Calculated properties

At the DFT (r2SCAN) level, LaPt$_2$ (P6$_3$/mmc, hexagonal) shows a formation enthalpy of -1.1 eV atom⁻¹.

According to rev-vdW-DF2, Pb$_7$PtI$_{16}$ (P$\bar{1}$, triclinic) has a cell volume per atom of 42 Å^3/atom.

According to DFT-PBE, the (100) surface of potarite (PdHg) (P4/mmm) has a surface energy of 0.8 J m-2.

At the PBEsol level, AlN: AlN with 1 C added, and 1 Al and 2 N removed, in charge state +1, structure 9de0c1 shows a ΔE vs. initial structure of -4.08 eV.

At the DFT-PBE level, the (110) PdCu$_7$ surface (Im$\bar{3}$m, cubic) shows a surface energy of 1.3 J m-2.

According to DFT (r2SCAN), Lu$_4$Mg$_8$H (Cm, monoclinic) (NSP calculation) has a crystal density of 4.99 g cm⁻³, a cohesive energy per atom of 2.65 eV atom⁻¹ and a DOS at the Fermi level of 0.74 per eV per atom.

According to r²SCAN+rVV10, BaYCuPo3 (Cmcm) has a formation enthalpy of -1.2 eV atom⁻¹.

At the r²SCAN+rVV10 level, CePdBi (P6$_3$/mmc, hexagonal) shows a magnetic moment per atom of 0.3 μB per atom.

According to DFT (r2SCAN), Y$_2$Ni$_2$O$_7$ (Fd$\bar{3}$m, cubic) has a magnetic moment per atom of 0.0 μB per atom.

According to r²SCAN+rVV10, GaTi$_2$VO$_8$ (Cmcm, orthorhombic) has a formation enthalpy of -2.8 eV atom⁻¹.

According to DFT (r2SCAN), NaZr$_4$Se$_5$ (R3m, rhombohedral) has a crystal density of 6.22 g cm⁻³, a cohesive energy per atom of 5.18 eV atom⁻¹ and a DOS at the Fermi level of 0.403 per eV per atom.

According to DFT (r2SCAN), GdMn$_2$Ge$_2$ (I4/mmm, tetragonal) has a cell volume per atom of 18 Å^3/atom.